First-principles data

| formula | space group | case | theory | calculated bandgap [eV] |
|---|---|---|---|---|
| monoclinic Co1 Fe1 Te4 | P2/m | freestanding sheet, number of layers: 1 | HSE12 | 0.00 |